We ran binary-encounter-Bethe (BEB) theory on Hartree-Fock orbitals with an ωB97M-V threshold on gaseous ZrCl(OH) (name: chloro(hydroxo)zirconium) (remark: not checked against measurements; its ionization threshold is unsure; Hartree-Fock's electronic state may differ from DFT's; a ground state's spin is unsure) and found that its total electron ionization (EI) cross-section maximum is 9.97 Å² and its electron energy E_max at peak ionization cross section is 68 eV.

We ran binary-encounter-Bethe (BEB) theory on Hartree-Fock orbitals with an ωB97M-V threshold on gaseous In(MeCp)Me (name: methyl(methylcyclopentadienyl)indium) (remark: not checked against measurements) and found that its total electron ionization (EI) cross-section maximum is 21.2 Å² and its electron energy E_max at peak ionization cross section is 72 eV.

We ran binary-encounter-Bethe (BEB) theory on Hartree-Fock orbitals with an ωB97M-V threshold on gaseous Ir(OAc) (name: (acetato)iridium) (remark: not checked against measurements; its ionization threshold is unsure; Hartree-Fock's electronic state may differ from DFT's; a ground state's spin is unsure) and found that its total electron ionization (EI) cross-section maximum is 13.4 Å² and its electron energy E_max at peak ionization cross section is 82 eV.

We ran binary-encounter-Bethe (BEB) theory on Hartree-Fock orbitals with an ωB97M-V threshold on gaseous InMeF(dmp) (name: (3-dimethylaminopropyl)fluoro(methyl)indium) (remark: not checked against measurements) and found that its total electron ionization (EI) cross-section maximum is 22.2 Å² and its electron energy E_max at peak ionization cross section is 82 eV.

We ran binary-encounter-Bethe (BEB) theory on Hartree-Fock orbitals with an ωB97M-V threshold on gaseous PtOCl (name: chlorooxoplatinum) (remark: not checked against measurements; its ionization threshold is unsure; Hartree-Fock's electronic state may differ from DFT's; a ground state's spin is unsure; spin-contaminated) and found that its total electron ionization (EI) cross-section maximum is 9.26 Å² and its electron energy E_max at peak ionization cross section is 82 eV.

We ran binary-encounter-Bethe (BEB) theory on Hartree-Fock orbitals with an ωB97M-V threshold on gaseous Ir(hfac) (name: (hexafluoroacetylacetonato)iridium) (remark: not checked against measurements; Hartree-Fock's electronic state may differ from DFT's) and found that its total electron ionization (EI) cross-section maximum is 21.4 Å² and its electron energy E_max at peak ionization cross section is 100 eV.

We ran binary-encounter-Bethe (BEB) theory on Hartree-Fock orbitals with an ωB97M-V threshold on gaseous ReI (name: rhenium monoiodide) (remark: not checked against measurements; Hartree-Fock's electronic state may differ from DFT's; a ground state's spin is unsure) and found that its total electron ionization (EI) cross-section maximum is 11.0 Å² and its electron energy E_max at peak ionization cross section is 54 eV.

We ran binary-encounter-Bethe (BEB) theory on Hartree-Fock orbitals with an ωB97M-V threshold on gaseous BMe3 (name: trimethylborane) (remark: not checked against measurements) and found that its total electron ionization (EI) cross-section maximum is 11.1 Å² and its electron energy E_max at peak ionization cross section is 72 eV.